First-principles data

At the r2SCAN+rVV10 level, cubic NaTlCl2 (space group Fd-3m, #227) shows a volumetric mass density of 4.64 g cm⁻³, an energy above the lowest-energy combination of other phases of 40 meV atom⁻¹ and a cohesive energy of 3.17 eV per atom.